Calculated properties

When an O atom (bonded to 2 Ga and 1 Zn; 2.48 Å from the defect) at interstitial H (charge -1; as a hydroxyl; nearest metals Ga at 2.3 Å, In at 2.4 Å, Ga at 2.4 Å, Ga at 2.6 Å and In at 3.0 Å) in InGaZnO4 (amorphous) is calculated with DFT (r2SCAN) (remark: such values missed their lab check; a learned potential made the glass; metals trap two of the electrons, and in HSE06 such forms are almost never as stable as charge +1; includes a lasting rearrangement of the glass; the sign means little, as η is near 1), the nuclear quadrupole coupling constant C_Q of ¹⁷O is -4.03 MHz and the EFG tensor asymmetry is 0.94. When an O atom (bonded to 3 In and 1 Ga at 1.90 to 2.49 Å) in amorphous In-Ga oxide (In:Ga = 3:1) (defect-free, quenched sample 2) is calculated with r2SCAN with semicore states (remark: such values missed their lab check; a learned potential made the glass; the sign means little, as η is near 1), the nuclear quadrupole coupling constant C_Q of ¹⁷O is -2.37 MHz. We ran DFT (r2SCAN) on an O atom (bonded to 1 In and 2 Zn at 1.91 to 2.02 Å) in amorphous In-Ga-Zn oxide (In:Ga:Zn = 1:1:2) (defect-free, quenched sample 5) (remark: such values missed their lab check; a learned potential made the glass) and found that its nuclear quadrupole coupling constant C_Q of ¹⁷O is 5.02 MHz and its EFG tensor asymmetry is 0.41. When an O atom (bonded to 4 In; 3.50 Å from the defect) at an O vacancy (charge +2; the missing O was bonded to 4 In; nearest metals In at 1.8 Å, In at 2.3 Å, In at 2.7 Å, In at 2.7 Å and In at 3.4 Å) in non-crystalline In-Zn oxide of metal composition In:Zn = 1:1 is calculated with DFT (r2SCAN) (remark: such values missed their lab check; a learned potential made the glass; the structure isn't a minimum in HSE06; includes a lasting rearrangement of the glass), the nuclear quadrupole coupling constant C_Q of ¹⁷O is -2.36 MHz and the EFG tensor asymmetry is 0.42. We ran r2SCAN with semicore states on an O atom (bonded to 3 In and 1 Ga at 1.88 to 2.23 Å) in amorphous multicomponent oxide with In, Ga and Zn cations in a mole ratio of 5:1:3 (defect-free, quenched sample 3) (remark: such values missed their lab check; a learned potential made the glass) and found that its nuclear quadrupole coupling constant C_Q of ¹⁷O is -2.33 MHz. When an O atom (bonded to 2 In and 1 Ga; 2.80 Å from the defect) at an O vacancy holding one H (charge -1; as H on metal; the missing O was bonded to 1 In and 2 Ga; nearest metals Ga at 1.4 Å, In at 1.9 Å, Ga at 2.1 Å, In at 3.4 Å and Ga at 3.5 Å) in amorphous multicomponent oxide with In, Ga and Zn cations in a mole ratio of 1:4:1 is calculated with DFT (r2SCAN) (remark: such values missed their lab check; a learned potential made the glass; metals trap two of the electrons, and in HSE06 such forms are almost never as stable as charge +1), the nuclear quadrupole coupling constant C_Q of ¹⁷O is 4.42 MHz and the EFG tensor asymmetry is 0.65. We ran LAK on r2SCAN geometries on an O atom (bonded to 1 In and 3 Zn at 2.02 to 2.11 Å) in amorphous multicomponent oxide with In, Ga and Zn cations in a mole ratio of 1:1:4 (defect-free, quenched sample 1) (remark: such values missed their lab check; a learned potential made the glass) and found that its nuclear quadrupole coupling constant C_Q of ¹⁷O is -3.25 MHz. We ran HSE06 on r2SCAN geometries on an O atom (of a hydroxyl; neighbours Ga at 1.98 Å (which has 5 O), In at 2.32 Å (5 O), In at 2.34 Å (5 O); H at 0.986 Å; 0.99 Å from the defect) at interstitial H (charge +1; as a hydroxyl; nearest metals Ga at 2.4 Å, In at 2.7 Å, In at 2.8 Å, Ga at 2.9 Å and Zn at 3.0 Å) in amorphous multicomponent oxide with In, Ga and Zn cations in a mole ratio of 2:1:1 (remark: such values missed their lab check; a learned potential made the glass) and found that its nuclear quadrupole coupling constant C_Q of ¹⁷O is -4.84 MHz and its EFG tensor asymmetry is 0.61. When an O atom (bonded to 1 Ga and 2 Zn; 2.90 Å from the defect) at interstitial H (charge -1; as H on metal; nearest metals Ga at 1.6 Å, Zn at 1.8 Å, Ga at 3.0 Å, Ga at 3.3 Å and Zn at 3.4 Å) in amorphous In-Ga-Zn oxide (In:Ga:Zn = 1:3:2) is calculated with LAK on r2SCAN geometries (remark: such values missed their lab check; a learned potential made the glass; usually not the lowest form at this charge), the nuclear quadrupole coupling constant C_Q of ¹⁷O is 5.18 MHz. We ran LAK on r2SCAN geometries on an O atom (bonded to 3 In; 3.98 Å from the defect) at interstitial H (charge -1; as H on metal; nearest metals Zn at 1.8 Å, In at 1.9 Å, Zn at 3.0 Å, Zn at 3.1 Å and In at 3.2 Å) in amorphous multicomponent oxide with In, Ga and Zn cations in a mole ratio of 4:2:3 (remark: such values missed their lab check; a learned potential made the glass; usually not the lowest form at this charge) and found that its nuclear quadrupole coupling constant C_Q of ¹⁷O is 4.76 MHz. We ran DFT (r2SCAN) on an O atom (bonded to 3 In at 2.07 to 2.28 Å) in non-crystalline In-Ga oxide of metal composition In:Ga = 1:1 (defect-free, quenched sample 2) (remark: such values missed their lab check; a learned potential made the glass) and found that its nuclear quadrupole coupling constant C_Q of ¹⁷O is 4.01 MHz and its EFG tensor asymmetry is 0.44. We ran LAK on r2SCAN geometries on an O atom (bonded to 4 Zn at 1.92 to 2.06 Å) (the higher in coupling of 2 such) in non-crystalline In-Zn oxide of metal composition In:Zn = 1:5 (defect-free, quenched sample 1) (remark: such values missed their lab check; a learned potential made the glass) and found that its nuclear quadrupole coupling constant C_Q of ¹⁷O is 1.42 MHz.